DFT results

Within GFN1-xTB (tight binding), SnSiGe₂ in R3m (-1% biaxial strain in the (0001) plane) is found to have a strain energy Es of 2.057 meV per atom and a mean biaxial stress (tension positive) of -1.219 GPa.
Within MACE-MPA-0 (machine-learned potential), Zr₂SrBaO₆ in Pmm2 (+1.2% uniaxial strain along [001]) is found to have a strain energy Es of 1.166 meV per atom and a stress along the uniaxial loading direction (positive for tension) of 1.940 GPa.
Within GGA-PBE, nitratine (NaNO₃) in R-3c (-0.75% biaxial strain in the (11-20) plane) is found to have a strain energy Es of 0.443 meV per atom and a mean biaxial stress (tension positive) of -0.373 GPa.
LaNdBi2 in R-3m (+3% biaxial strain in the (0001) plane, other dimensions held) was studied in PET-OMat-S (machine-learned potential), where its strain energy Es equals 19.46 meV per atom and its mean biaxial stress (tension positive) equals 2.766 GPa.
Within GGA-PBEsol, Pb₆SSe₃Te₂ in Pm (+3% uniaxial strain along [001]) is found to have a strain energy Es of 3.726 meV per atom and a stress along the uniaxial loading direction (positive for tension) of 1.370 GPa.
NbK₃O₈ in I-42m (+2.4% biaxial strain in the (100) plane) was studied in GGA-PBEsol, where its strain energy Es equals 2.895 meV per atom and its mean biaxial stress (tension positive) equals 1.430 GPa.
NiCoSi₄ in P4/mmm (+2% uniaxial strain along [001]) was studied in PET-OMat-S (machine-learned potential), where its strain energy Es equals 1.399 meV per atom and its stress along the uniaxial loading direction (positive for tension) equals 1.718 GPa.
Within AM05, ScBiAu₂O₄ in P-3m1 (-0.75% biaxial strain in the (0001) plane) is found to have a strain energy Es of 0.693 meV per atom and a mean biaxial stress (tension positive) of -0.969 GPa.
In2S3 in R-3c (-1% biaxial strain in the (10-10) plane) was studied in GGA-PBE, where its strain energy Es equals 1.566 meV per atom and its mean biaxial stress (tension positive) equals -1.005 GPa.
Within r²SCAN, In₂BSb₃ in P-3m1 (-1% biaxial strain in the (11-20) plane) (remark: doubtful) is found to have a strain energy Es of 1.201 meV per atom.
Within MACE-MPA-0 (machine-learned potential), TiHfSi₄ in Amm2 (+2% uniaxial strain along [100]) is found to have a strain energy Es of 5.063 meV per atom and a stress along the uniaxial loading direction (positive for tension) of 5.276 GPa.
8H-SiC (+1% biaxial strain in the (0001) plane) was studied in BLYP, where its strain energy Es equals 3.373 meV per atom and its mean biaxial stress (tension positive) equals 5.193 GPa.
Cd₂SSe in P3m1 (-1.2% biaxial strain in the (0001) plane) was studied in GGA-PBE, where its strain energy Es equals 2.438 meV per atom and its mean biaxial stress (tension positive) equals -1.017 GPa.
Within GFN1-xTB (tight binding), Ga₂In₃P₅ in I-4m2 (-2.4% uniaxial strain along [100]) is found to have a strain energy Es of 3.870 meV per atom and a stress along the uniaxial loading direction (positive for tension) of -2.100 GPa.
Within PET-OMat-S+D3(BJ) (machine-learned potential), W₄SeS₇ in Cm (-1.2% biaxial strain in the (100) plane) is found to have a strain energy Es of 4.338 meV per atom and a mean biaxial stress (tension positive) of -3.311 GPa.
Within GGA-PBE, GeSSe in Cc (-3% uniaxial strain along [001]) is found to have a strain energy Es of 3.098 meV per atom and a stress along the uniaxial loading direction (positive for tension) of -1.092 GPa.
Within GGA-PBEsol, Si₃Ge₃N₈ in R3 (+1.5% uniaxial strain along [0001]) is found to have a strain energy Es of 2.750 meV per atom and a stress along the uniaxial loading direction (positive for tension) of 6.028 GPa.
InSc₆N₇ in R-3m (-3% biaxial strain in the (0001) plane) was studied in GGA-PBEsol (remark: doubtful), where its strain energy Es equals 33.29 meV per atom.
Sn5SiGe6 in P31m (+4.5% shear strain between [1-100] and [11-20]) was studied in GFN1-xTB (tight binding), where its strain energy Es equals 4.435 meV per atom and its tangential stress equals 1.099 GPa.
RbKMnF4 in I4mm (+3% biaxial strain in the (100) plane) was studied in SevenNet-0+D3(BJ) (machine-learned potential), where its strain energy Es equals 7.544 meV per atom and its mean biaxial stress (tension positive) equals 2.138 GPa.
Within PET-MAD-S 1.6 (machine-learned potential), AlGaNAs in P3m1 (-2% biaxial strain in the (0001) plane) is found to have a strain energy Es of 7.816 meV per atom and a mean biaxial stress (tension positive) of -3.844 GPa.
Ti₂ZrHfO₈ in Cm (-1% uniaxial strain along [010]) was studied in GGA-PBEsol, where its strain energy Es equals 0.846 meV per atom and its stress along the uniaxial loading direction (positive for tension) equals -2.084 GPa.
Within SevenNet-l3i5 (machine-learned potential), α-NiS in P63/mmc (+2% uniaxial strain along [1-100], other dimensions held) is found to have a strain energy Es of 2.717 meV per atom and a stress along the uniaxial loading direction (positive for tension) of 3.194 GPa.
A 2D form of GaSe (+1.5% biaxial strain in its plane) was studied in PBEsol+D3, where its strain energy Es equals 3.567 meV per atom and its mean normal membrane stress (tension positive) equals 1.360 N/m.
Within PET-OMat-S (machine-learned potential), LiGaO2 in Pna21 (+1% biaxial strain in the (010) plane, other dimensions held) is found to have a strain energy Es of 1.424 meV per atom and a mean biaxial stress (tension positive) of 1.990 GPa.
Within rigid-ion Morse (force field), BaCu2O2 in I41/amd (-1.5% biaxial strain in the (100) plane) is found to have a strain energy Es of 3.542 meV per atom and a mean biaxial stress (tension positive) of -2.447 GPa.
Al₂SeS in P-6m2 (-3.6% biaxial strain in the (0001) plane) was studied in PBE+D3(BJ), where its strain energy Es equals 25.18 meV per atom and its mean biaxial stress (tension positive) equals -5.156 GPa.
Within GGA-PBEsol, SnHf₂GeO₈ in Immm (-2.4% uniaxial strain along [100]) is found to have a strain energy Es of 8.096 meV per atom and a stress along the uniaxial loading direction (positive for tension) of -9.251 GPa.
Within GGA-PBE, TiV4Si3 in I4/mcm (+3% biaxial strain in the (001) plane) is found to have a strain energy Es of 28.28 meV per atom and a mean biaxial stress (tension positive) of 10.90 GPa.
FeNiB2 in Pmn21 (+1.2% biaxial strain in the (001) plane) was studied in GGA-PBE, where its strain energy Es equals 3.248 meV per atom and its mean biaxial stress (tension positive) equals 5.419 GPa.
SnIn₃Au₄ in Pmm2 (-2.4% uniaxial strain along [001]) was studied in r2SCAN+rVV10 (remark: doubtful), where its strain energy Es equals 2.325 meV per atom.
WC-type MoP (-1% biaxial strain in the (10-10) plane) was studied in SevenNet-l3i5 (machine-learned potential), where its strain energy Es equals 2.938 meV per atom and its mean biaxial stress (tension positive) equals -3.228 GPa.